Calculations on MoN2 (P-6m2) (at 10 GPa) with r2SCAN (remark: without LO-TO splitting) yield an ω_max(Γ) of 1139 cm-1.